Computed values

DFT (r2SCAN) predicts that H at an interstitial site in hafnium copper silicide HfCu₂Si₂ in P4/nmm has a H–host binding energy for a single guest atom of -0.33 eV, a lattice volume expansion due to a single hydrogen interstitial of 2.0 Å3 and a Δμ_tot of the cell upon incorporation of a single H atom of 0.00 μ_B.
DFT (r2SCAN) gives interstitial H in Ca2Pt in Pnma a H–host binding energy for a single guest atom of 0.38 eV, a lattice volume expansion due to a single hydrogen interstitial of 1.6 Å3 and a Δμ_tot of the cell upon incorporation of a single H atom of 0.00 μ_B.
DFT (r2SCAN) predicts that interstitial H in Ru3Si in P4/mmm (remark: in a cell of 16 atoms) has a H–host binding energy for a single guest atom of -0.14 eV and a lattice volume expansion due to a single hydrogen interstitial of 2.3 Å3.
DFT (r2SCAN) gives H at an interstitial site in beryllium aluminum tin nitride BeAl₂SnN₄ in Pmn2₁ a H–host binding energy for a single guest atom of -2.09 eV, a lattice volume expansion due to a single hydrogen interstitial of 10.1 Å3 and a Δμ_tot of the cell upon incorporation of a single H atom of 0.94 μ_B.
DFT (r2SCAN) gives H at an interstitial site in vanadium chromium carbide V₃Cr₃C in Fd3̄m (remark: in a cell of 28 atoms) a H–host binding energy for a single guest atom of 0.07 eV and a lattice volume expansion due to a single hydrogen interstitial of 1.9 Å3.
DFT (r2SCAN) predicts that interstitial H in GaAlN2 in I-42d has a H–host binding energy for a single guest atom of -2.95 eV, a lattice volume expansion due to a single hydrogen interstitial of 2.6 Å3 and a Δμ_tot of the cell upon incorporation of a single H atom of 1 μ_B.
DFT (r2SCAN) gives H at an interstitial site in CaAu₄ZnIn intermetallic in I4̄m2 a H–host binding energy for a single guest atom of -0.46 eV, a lattice volume expansion due to a single hydrogen interstitial of 8.2 Å3 and a Δμ_tot of the cell upon incorporation of a single H atom of 0.00 μ_B.
DFT (r2SCAN) predicts that H at an interstitial site in ruthenium iridium zinc silicide Ru₃Ir₂ZnSi₄ in R3̄m (remark: in a cell of 30 atoms) has a H–host binding energy for a single guest atom of -1.40 eV and a lattice volume expansion due to a single hydrogen interstitial of 5.7 Å3.
r2SCAN+rVV10 gives interstitial H in Sc3ZrP4 in Pm-3m a H–host binding energy for a single guest atom of -1.04 eV, a lattice volume expansion due to a single hydrogen interstitial of 1.9 Å3 and a Δμ_tot of the cell upon incorporation of a single H atom of 0.00 μ_B.
DFT (r2SCAN) predicts that H at an interstitial site in Be₃MgSiN₄ in P2₁/m (remark: in a cell of 36 atoms) has a H–host binding energy for a single guest atom of -2.93 eV and a lattice volume expansion due to a single hydrogen interstitial of 4.0 Å3.
DFT (r2SCAN) gives H at an interstitial site in tungsten iridium boride W₄IrB₄ in C2/m (remark: in a cell of 27 atoms) a H–host binding energy for a single guest atom of -1.16 eV and a lattice volume expansion due to a single hydrogen interstitial of 2.7 Å3.
DFT (r2SCAN) gives interstitial H in Co3Rh12Ga in Im-3m a H–host binding energy for a single guest atom of -0.09 eV, a lattice volume expansion due to a single hydrogen interstitial of 2.7 Å3, a Δμ_tot of the cell upon incorporation of a single H atom of -0.59 μ_B and a drop in the cell's total magnetization with one H atom added of 0.59 μ_B.
DFT (r2SCAN) predicts that H at an interstitial site in barium thorium boride Ba₃ThB₂₄ in Im3̄m has a H–host binding energy for a single guest atom of -1.31 eV, a lattice volume expansion due to a single hydrogen interstitial of 3.8 Å3 and a Δμ_tot of the cell upon incorporation of a single H atom of 0.00 μ_B.
DFT (r2SCAN) gives H at an interstitial site in NdErNi intermetallic in Cmcm (remark: 4f moments left out) a H–host binding energy for a single guest atom of 0.81 eV, a lattice volume expansion due to a single hydrogen interstitial of 7.7 Å3 and a Δμ_tot of the cell upon incorporation of a single H atom of 0.00 μ_B.
DFT (r2SCAN) gives interstitial H in LiZn7Ti8N16 in P1 a H–host binding energy for a single guest atom of 1.65 eV, a lattice volume expansion due to a single hydrogen interstitial of 4.5 Å3 and a Δμ_tot of the cell upon incorporation of a single H atom of -0.64 μ_B.
DFT (r2SCAN) gives interstitial H in Lu2NiSn6 in Cmmm a H–host binding energy for a single guest atom of -0.33 eV, a lattice volume expansion due to a single hydrogen interstitial of 3.4 Å3 and a Δμ_tot of the cell upon incorporation of a single H atom of 0.00 μ_B.
DFT (LDA) predicts that interstitial H in pyrite-type NiAs2 in Pa-3 has a H–host binding energy for a single guest atom of -0.45 eV, a lattice volume expansion due to a single hydrogen interstitial of 3.2 Å3 and a Δμ_tot of the cell upon incorporation of a single H atom of 0.00 μ_B.
DFT (r2SCAN) predicts that H at an interstitial site in zirconium nitride Zr₃₂N₄₃ in C2/m has a H–host binding energy for a single guest atom of 2.04 eV, a lattice volume expansion due to a single hydrogen interstitial of 1.9 Å3 and a Δμ_tot of the cell upon incorporation of a single H atom of 0.00 μ_B.
DFT (r2SCAN) predicts that interstitial H in CsRh2Al9 in P6/mmm has a H–host binding energy for a single guest atom of 0.49 eV, a lattice volume expansion due to a single hydrogen interstitial of 4.1 Å3 and a Δμ_tot of the cell upon incorporation of a single H atom of 0.00 μ_B.
DFT (r2SCAN) predicts that H at an interstitial site in scandium nickel germanide Sc₂NiGe₆ in Cmce has a H–host binding energy for a single guest atom of -0.58 eV, a lattice volume expansion due to a single hydrogen interstitial of 1.4 Å3 and a Δμ_tot of the cell upon incorporation of a single H atom of 0.00 μ_B.
DFT (r2SCAN) predicts that H at an interstitial site in molybdenum nitride MoN₂ in P6̄m2 (remark: may include the filling of a band) has a H–host binding energy for a single guest atom of -2.84 eV.
DFT (r2SCAN) gives interstitial H in ScGa6 in P4/nbm a H–host binding energy for a single guest atom of -0.53 eV, a lattice volume expansion due to a single hydrogen interstitial of 5.9 Å3 and a Δμ_tot of the cell upon incorporation of a single H atom of 0.00 μ_B.
DFT (r2SCAN) gives H at an interstitial site in Al₂Ca₃Ge₃O₁₂ garnet a H–host binding energy for a single guest atom of -2.55 eV, a lattice volume expansion due to a single hydrogen interstitial of 6.0 Å3 and a Δμ_tot of the cell upon incorporation of a single H atom of 1 μ_B.
DFT (r2SCAN) gives H at an interstitial site in Ti₂Co₃Ni₃ intermetallic in Pmmm a H–host binding energy for a single guest atom of 0.06 eV, a lattice volume expansion due to a single hydrogen interstitial of 0.8 Å3, a Δμ_tot of the cell upon incorporation of a single H atom of -0.84 μ_B and a drop in the cell's total magnetization with one H atom added of 0.84 μ_B.